DFT results

Formula & Symmetry & Method & Calculated spin-orbit-corrected direct band-gap energy [eV] \\
\hline
CaYbI4 & C2/m & r2SCAN+rVV10 & 0.41 \\
AgSb(SO$_4$)$_2$ & R$\bar{3}$ & r²SCAN & 3.92 \\